ordered AgGaTe0.5Se1.5 (space group C2), point defect Vac_Se, site 4c at 0.25 0.23 0.29, in the growth that favours it most by r²SCAN+rVV10 with HSE06 band edges → E_form (E_F at midgap) 1.55 eV
CrH2P3O10·2H2O (space group P2/c) by r²SCAN+U+rVV10 → H–O nearest-neighbor distance 0.97 Å, P–O nearest-neighbor distance 1.50 Å, Cr–O nearest-neighbor distance 1.95 Å
Cd3Se2S (space group Cc), point defect Dy_Cd, site 4a at 0 0.08 0 by r²SCAN+rVV10 with HSE06 band edges (remark: 4f levels left out) → transition level ε(+/0) measured from the VBM 1.67 eV, transition level ε(+/0) measured down from the CBM 0.02 eV
NdB3O6 (space group C2/c), point defect H_i by r²SCAN with HSE06 band edges (remark: 4f levels left out) → transition level ε(+/−) measured from the VBM 3.58 eV, transition level ε(+/−) measured down from the CBM 3.80 eV
lanthanum zinc aluminum sulfide La3ZnAlS7 (space group P63), (0001) surface plane, outermost layer Al, subsurface 3 S (out of 4 S) and Zn, from the bulk band edges by HSE06 hybrid DFT → ionisation energy 6.6 eV
β-LiGaO2, (010) surface plane, outermost layer LiGaO2, subsurface LiGaO2 by r2SCAN meta-GGA → Δz of surface O (positive away from the slab center) -0.03 Å, Δz of surface Ga (positive away from the slab center) -0.27 Å, Δz of surface Li (positive away from the slab center) -0.04 Å
alpha-YSF (space group P4/nmm), (100) surface plane, outermost layer YSF, subsurface YSF, from the bulk band edges by HSE06 hybrid DFT → electron affinity χ 3.9 eV
plutonium tungsten carbide PuWC2 (space group Pnma), (001) surface plane, outermost layer C, subsurface W by r2SCAN meta-GGA → vacuum work function 4.3 eV
ordered Hf0.5Zr0.5O2 (space group I41md), (103) surface plane, outermost layer 2 O, subsurface 2 Hf (out of Hf3Zr), 2 O, 2 O and 2 O, from the bulk band edges by HSE06 hybrid DFT → ionisation energy 9.1 eV
ordered Cd0.2Zn0.8Se (space group R3m), migration of the zinc interstitial, ion charge: 2, path: the easiest by r²SCAN on a learned potential's paths → E_mig 0.76 eV
barium vanadium oxide Ba3V2O8 (space group R-3m) by r2SCAN meta-GGA → convex hull distance ΔE_hull 0.0 meV/atom, cohesive energy of the solid 6.08 eV/atom, D_calc 5.16 g cm⁻³ [measured: density = 5.14 g/cm³]
Pr5Si2O8(SeO3)3F (space group P-1), point defect Vac_O, site 2i at 0.35 0.69 0.32 by r²SCAN with HSE06 band edges (remark: further charges may be stable) → ZPL energy for hole capture by the 0 charge state 3.19 eV, reorganisation energy λ for hole capture by a centre of charge 0 1.16 eV, avg. phonon energy (h⁺ capture at q = 0) 55 meV, lower-bound estimate of the Huang–Rhys parameter S for hole trapping in charge state 0 21.1, classical hole capture barrier (q = 0) 0.89 eV, vertical emission energy for radiative hole capture by the 0 state 2.03 eV
1T-LiVS2, (0001) surface plane, outermost layer a half-occupied layer of Li, subsurface S by r2SCAN meta-GGA → scalar surface stress ½ Tr f (positive if tensile) -0.3 N/m
Y-Rh-Zn compound YRhZn (space group Cmcm) by r2SCAN meta-GGA → formation enthalpy -0.7 eV/atom
Co-In compound CoIn3 (space group P42/mnm), (001) surface plane, outermost layer In, subsurface CoIn by r2SCAN meta-GGA → Δz of surface In (positive away from the slab center) -0.12 Å
AgVO3·H2O (space group Pnma), point defect N_O, site 4c at 0.12 0.25 0.95 by r²SCAN+rVV10 with HSE06 band edges → unpaired electron count at charge +1 2, unpaired electron count at charge 0 1, unpaired electron count at charge -1 0.00
Sc-Al compound ScAl3 (space group R-3m), neutral point defect Vac_Sc, site 3a at 0 0 0, Sc-rich by r2SCAN meta-GGA → unrelaxed defect formation energy 2.55 eV, change in total magnetic moment 0.0 Bohr magnetons
Ti-Au-In compound TiAuIn (space group F-43m), (110) surface plane, outermost layer TiAuIn, subsurface TiAuIn by r2SCAN meta-GGA → scalar surface stress ½ Tr f (positive if tensile) 0.1 N/m
AlH2P3O10·2H2O (space group P2/c), (100) surface plane, outermost layer H, subsurface H and 2 O, from the bulk band edges by HSE06 hybrid DFT → ionisation energy 9.2 eV
SrMgP3O2N5 (space group P21/c), point defect N_O, site 4e at 0.21 0.09 0.13, in the growth that favours it most by r²SCAN with HSE06 band edges → formation energy E_f of the defect with charge 0 for a Fermi level at the top of the valence band 2.23 eV, formation energy E_f of the defect with charge -1 for a Fermi level at the top of the valence band 3.34 eV
sodium copper titanium sulfide NaCuTiS3 (space group Pnma) by r2SCAN meta-GGA → formation enthalpy -1.2 eV/atom
Y3Mg3PdGa2 (space group P-62m), (0001) surface, ending in Y3Pd over Mg3Ga2 by r2SCAN meta-GGA → vacuum work function 3.2 eV
Mo, tantalum dissolved at low concentration by r2SCAN meta-GGA (remark: it replaces Mo) → E_sol relative to the pure solute element -0.61 eV, ΔH_soln (at solute saturation) -0.02 eV, volume change of the host lattice 2.0 Å³ per solute atom, binding energy E_b of the most strongly bound adjacent solute–vacancy pair -0.07 eV
yttrium iridium oxide Y3IrO6 (space group R-3), point defect Zr_Y by DD-RSH-CAM → transition level ε(+/0) measured from the VBM 3.06 eV, transition level ε(+/0) measured down from the CBM 2.23 eV
ordered Mg0.5Cd0.5SiAs2 (space group I-4), point defect Al_Mg, in the growth that favours it most by r²SCAN with HSE06 band edges → E_form (E_F at midgap) 0.59 eV
ordered Sr0.75Ca0.25CuO2 (space group Pmmm), (001) surface plane, outermost layer SrO, subsurface CuO, SrO, CuO and CaO, from the bulk band edges by HSE06 hybrid DFT → electron affinity χ 1.5 eV
3R β-CuSCN (space group R3m), point defect Si_N by r²SCAN with HSE06 band edges → FWHM at room temperature of the luminescence from electron capture by a centre of charge 0 0.43 eV
cubic Sc2O3, Si_Sc-Vac_Sc complex by r2SCAN meta-GGA → metastable transition level ε(0/−) measured from the VBM 1.09 eV, metastable transition level ε(−/2−) measured from the VBM 0.78 eV, metastable transition level ε(3−/4−) measured from the VBM 4.85 eV
Sr2CaBN3 (space group P4/mmm), Li on Sr's site by r²SCAN with HSE06 band edges (remark: further charges may be stable) → unpaired electron count at charge 0 1, unpaired electron count at charge -1 0.00
barium palladium boride BaPd4B (space group Pnma), (100) surface plane, outermost layer Ba, subsurface 2 Pd by r2SCAN meta-GGA → Δz of surface Ba (positive away from the slab center) 0.19 Å
cesium scandium molybdenum oxide CsScMo2O8 (space group P-3m1), point defect Mg_Sc by r²SCAN with HSE06 band edges (remark: further charges may be stable) → transition level ε(0/−) measured from the VBM 1.41 eV, transition level ε(0/−) measured down from the CBM 3.80 eV
ordered AlSb0.25As0.75 (space group P-43m), point defect As_Al, in the growth that favours it most by r²SCAN+rVV10 with HSE06 band edges → E_form (E_F at midgap) 2.45 eV